First-principles data

YMnPaO6 (P312) | r2SCAN+U | effective mass of holes in the a–b plane: 1.7 m₀ | hole mass parallel to the c-axis: 0.96 m₀
Cs3Ac2NpS6 (C2/m) | r2SCAN+rVV10 | m_h* (∥ a): 25 m₀ | hole effective mass along the b axis: 34 m₀
C12H18N4O6U (P-1) | r2SCAN+rVV10 | m_h* (∥ a): 6.0 m₀ | hole mass m_h at 13 degrees from [01−1]: 24 m₀
Ba2CdPuO6 (P21/c) | r2SCAN | hole effective mass m_h* at 6° from the (001) normal: 12 m₀ | hole effective mass along the b axis: 22 m₀ | hole eff. mass (6° from a): 26 m₀
SrCa2Te3 (Immm) | r2SCAN+rVV10 | hole effective mass along the b axis: 0.57 m₀ | m_h* (∥ a): 0.64 m₀ | hole mass parallel to the c-axis: 0.64 m₀
SmDy2ErN4 (P2/m) | r2SCAN | hole effective mass along the b axis: 0.45 m₀ | effective mass of holes in the [101] direction: 0.47 m₀ | effective mass of holes in the [10−1] direction: 0.53 m₀
Rb2KIF6 (P-1) | r2SCAN | hole eff. mass (6° from a): 8.2 m₀ | hole effective mass m_h* at 13° from [010]: 27 m₀
Na2PrHoSe4 (P2/m) | r2SCAN+rVV10 | hole eff. mass (2° from a): 0.83 m₀ | hole effective mass along the b axis: 0.84 m₀ | hole effective mass m_h* at 2° from the (001) normal: 1.4 m₀
Ba4NiO6 (R-3c) | r2SCAN+U | effective mass of holes in the a–b plane: 2.9 m₀ | hole mass parallel to the c-axis: 0.97 m₀
Na2NpMoO6 (P21/c) | r2SCAN | hole mass parallel to the c-axis: 2.3 m₀ | hole effective mass along the b axis: 3.1 m₀
Ra2GdCu2CoO7 (Pmmm) | r2SCAN+U | hole effective mass along the b axis: 0.41 m₀ | m_h* (∥ a): 0.42 m₀
ZrSeS (Pmn21) | r2SCAN+rVV10 | m_h* (∥ a): 0.24 m₀ | hole effective mass along the b axis: 0.65 m₀ | hole mass parallel to the c-axis: 0.78 m₀
LaYTe3 (Cmcm) | r2SCAN+rVV10 | hole mass parallel to the c-axis: 0.24 m₀ | hole effective mass along the b axis: 0.78 m₀ | m_h* (∥ a): 0.93 m₀
TlHgCrF6 (P312) | r2SCAN+U | effective mass of holes in the a–b plane: 11 m₀ | hole mass parallel to the c-axis: 8.1 m₀
C5H13Cl3N2Zn (P21) | r2SCAN+rVV10 | hole effective mass along the b axis: 3.8 m₀ | hole eff. mass (20° from a): 14 m₀ | hole mass m_h at 5 degrees from [101]: 22 m₀
Ca10(PO4)6Se (P-3) | r2SCAN | effective mass of holes in the a–b plane: 11 m₀
CaCuMg30O32 (P4/mmm) | r2SCAN | effective mass of holes in the a–b plane: 30 m₀
MgSb4Te7 (P-3m1) | r2SCAN+rVV10 | effective mass of holes in the a–b plane: 0.17 m₀ | hole mass parallel to the c-axis: 0.34 m₀
BaMgMnF7 (P21/c) | r2SCAN+U | hole effective mass along the b axis: 5.2 m₀ | m_h* (∥ a): 26 m₀
InSnS2 (P-1) | r2SCAN+rVV10 | hole mass m_h at 17 degrees from [110]: 0.37 m₀ | hole mass m_h at 7 degrees from [1−10]: 0.73 m₀ | hole effective mass m_h* at 7° from the (001) normal: 3.7 m₀
Cs2Sc2UTe6 (C2/m) | r2SCAN+rVV10 | m_h* (∥ a): 0.38 m₀ | hole effective mass along the b axis: 0.85 m₀ | effective mass of holes along c*: 26 m₀
Cs2Ca2InCl7 (I4/mmm) | r2SCAN+rVV10 | effective mass of holes in the a–b plane: 1.6 m₀
C16H13NO3S (P-1) | r2SCAN+rVV10 | hole mass m_h at 6 degrees from [1−11]: 2.6 m₀ | hole mass m_h at 20 degrees from [1−1−1]: 4.9 m₀ | hole mass m_h at 17 degrees from [110]: 9.5 m₀
BaSr2IrO5 (Immm) | r2SCAN | m_h* (∥ a): 0.24 m₀ | hole effective mass along the b axis: 15 m₀ | hole mass parallel to the c-axis: 26 m₀